With MACE-MPA-0+D3(BJ) (machine-learned potential), we obtain for ZnCu2I4 (Fmm2) a second-order elastic constant C44 of 16.93 GPa, a highest Gamma-point phonon wavenumber of the calculated cell of 171.4 cm-1, a Poisson's ratio (Hill) of 0.295, a longitudinal wave velocity of the polycrystalline aggregate of 2.722 km s⁻¹, a polycrystalline transverse sound velocity of 1.466 km s⁻¹ and a Θ_D (elastic) of 156.6 K.
With r²SCAN+D3(BJ), we obtain for RhTeCl (C2/m) (+3.6% shear strain between [001] and [010]) an electron effective mass m* of 0.46 m_0.